DFT results

Ca₃NpN₄ (I4/mmm) by r2SCAN meta-GGA => energy of formation -1.4 eV per atom
KMo2S4 (P-1) by r2SCAN+rVV10 => calculated band gap 0.3 eV
TlVF₆ (R3̄) by HSE06, on r2SCAN's cells => slope of the HSE06 band gap with pressure -149 meV per GPa, HSE06 gap's slope with the logarithm of the volume 1.89 eV
RhOF (Pmn2₁) by r2SCAN meta-GGA => density 6.86 g/cm³, energy above competing phases 14 meV/atom, cohesive energy 4.34 eV/atom
LiEuS2 (R-3m) by r2SCAN meta-GGA => shear modulus 23 GPa, Young's modulus 59 GPa
Mn2O(AsO4) (C2/c) by r2SCAN meta-GGA => density 4.46 g/cm³, energy above competing phases 49 meV/atom, cohesive energy 4.69 eV/atom
Ba₂FeRuO₆ (R3̄m) by r2SCAN+U => energy of formation -2.2 eV per atom
LiYF4 (Cmcm) by r2SCAN0 => calculated band gap 11.1 eV [experiment: LiYF4 (scheelite, I41/a): band gap = 10.3 eV (single crystal)]
CdI2-type titanium(II) chloride, start: r²SCAN by DFT (r2SCAN) => band gap of the r2SCAN run from which G0W0 starts 0.94 eV
Na₂Nb₃O₆ (P6̄2m) by r2SCAN meta-GGA => density 5.28 g/cm³, energy above competing phases 29 meV/atom, cohesive energy 6.05 eV/atom, states at Fermi level 0.19 per eV per atom
CmBO₃ (P2₁/m) by HSE06 hybrid DFT => largest atomic moment 6.44 μB, magnetisation 0.00 T, lead of parallel spins over the best other order -3 meV per magnetic atom
Tm₆C₂O₅ (R3̄m) by r2SCAN meta-GGA => energy of formation -2.8 eV per atom
ThP₂Se₆ (P4₂/m) by HSE06 hybrid DFT => calculated least direct gap 2.64 eV
Na₁₁Zr₈Ti₂S₂₄ (C2/m), double counting: fixed, kelvin: 600 by PBEsol+DMFT at 600 K with a fixed double counting => magnetic ions' share of the states at the poorer edge of the gap by DMFT, taken as 0 if there is no gap or a wide band sets it 0.0 %
ordered W₀.₅Mo₀.₅O₂ (P1̄) by HSE06 hybrid DFT => band gap by HSE06 0.00 eV
Gd₂MnFeC₄ (Pmc2₁) by r2SCAN meta-GGA => volume 12 Å³ per atom